Simulation summary

HSE06 on r2SCAN geometries predicts that an In atom (bonded to 5 O; to 6 O without the defect; 2.19 Å from the defect) at an O vacancy (charge 0; the missing O was bonded to 2 In and 1 Zn; nearest metals Zn at 1.7 Å, In at 1.8 Å, In at 2.2 Å, Zn at 2.7 Å and Zn at 3.1 Å) in amorphous InGaZnO4 (remark: such values missed their lab check, which had only other elements; a learned potential made the glass) has a ¹¹⁵In NQCC (C_Q) of -228 MHz.

r2SCAN gives an In atom (bonded to 5 O; to 6 O without the defect; 2.60 Å from the defect) at an O vacancy holding one H (charge +1; as H on metal; the missing O was bonded to 4 In; nearest metals In at 2.0 Å, In at 2.3 Å, In at 2.6 Å, In at 2.6 Å and In at 3.5 Å) in amorphous In-Ga-Zn oxide (In:Ga:Zn = 4:1:1) (remark: such values missed their lab check, which had only other elements; a learned potential made the glass) a ¹¹⁵In NQCC (C_Q) of 289 MHz and a quadrupole asymmetry parameter η of 0.48.

r2SCAN predicts that an In atom (bonded to 5 O; 3.46 Å from the defect) at interstitial H (charge -1; as H on metal; nearest metals In at 1.8 Å, Zn at 2.2 Å, Zn at 2.5 Å, Zn at 3.2 Å and In at 3.3 Å) in amorphous In-Ga-Zn oxide (In:Ga:Zn = 5:1:6) (remark: such values missed their lab check, which had only other elements; a learned potential made the glass; usually not the lowest form at this charge) has a ¹¹⁵In NQCC (C_Q) of 176 MHz and a quadrupole asymmetry parameter η of 0.10.